DFT results

[r2SCAN-D4//ωB97X-D3(BJ)] electron-induced heterolytic cleavage SiHClBr → SiHBr⁺ + Cl⁻ in the gas phase (remark: not checked against measurements): thermodynamic threshold (T = 0 K) = 8.84 eV
[r2SCAN-D4//ωB97X-D3(BJ)] the gas-phase dissociative electron attachment e⁻ + SiHBr2 → SiBr2 + H⁻ (remark: not checked against measurements): thermodynamic threshold (T = 0 K) = 1.53 eV